| Formula | Case | Theory | Average number of bonds formed with the substrate [per molecule] | Mean C_ads–Si_surf bond length [angstrom] |
|---|---|---|---|---|
| Si(111):H (1 H per topmost Si) | ordered monolayer of the alkene C9H10 (Si-H* + R-CH=CH2 → Si-CH2CH2R*, R = benzyl), 2-molecule cell, 3.13 molecules/nm² | rev-vdW-DF2 | 1 | 1.92 |